The (010) face of CuCdGaS3 (No. 8) (film 5.7 angstroms in thickness) was studied in LDA, where its E_vac − E_CBM equals 4.22 eV. Within PBEsol, RuPdSb (No. 216) is found to have a calculated bandgap energy of 0.00 eV. Li substituting for Ga (LiGa) (site 1 of 2) in hexagonal Ga2S3 (1 in every 12 substituted) was studied in HSE06 (remark: doubtful: it includes the strain energy of another functional's geometry), where its energy of substitution equals 0.35 eV. Within LDA, CaGa2SnO6 (No. 148) is found to have an effective mass of electrons of 0.34 m0.